Computed values

Au1 Ga2 Ti1 in P4/mmm / r2SCAN meta-GGA / electronic density of states near the Fermi level (within about 0.2 eV): 0.451 states/eV per atom / average electron speed at the Fermi level: 5.249 10⁵ m/s
Ca1 Ga2 Pd4 Y1 in P-6m2 / DFT-LDA / electronic density of states near the Fermi level (within about 0.2 eV): 0.503 states/eV per atom
rock-salt BeTe / HSE06 hybrid DFT / electronic density of states near the Fermi level (within about 0.2 eV): 0.212 states/eV per atom / average electron speed at the Fermi level: 7.293 10⁵ m/s
CoNiHg2 in P4/mmm / HSE06 hybrid DFT (remark: not the ground state) / electronic density of states near the Fermi level (within about 0.2 eV): 0.351 states/eV per atom / spin polarization near the Fermi level: -28.53 % / maximum spin magnetic moment on a single atom: 1.981 Bohr magnetons